Crystal; Case; Theory; Remark; Isotropic HFCC for ¹³C [MHz]; Axial component b of the carbon-13 hyperfine tensor (A∥ = a + 2b) [MHz]; Voronoi spin population of the atom [electrons]
β-silicon carbide; point defect Si_i, 3C polytype, charge +3, spin 1/2, about C3v symmetry, nucleus: C with 4 Si at 1.87 to 1.91 Å, 4.73 Å from the atom with the most spin, mean of 3 alike; DD-PBE0 on HSE06 geometries; the cell is far too small for this state; 22.4; 0.04; 0.004
diamond (carbon); Mg_C-Vac_C complex, charge +1, spin 3/2, about C2h symmetry, nucleus: C with 4 C at 1.49 to 1.55 Å, 1.49 Å from the atom with the most spin, mean of 2 alike; DD-PBE0 on HSE06 geometries; "a state with opposed spins is lower; the ground state is unsure"; -5.48; 0.57; -0.002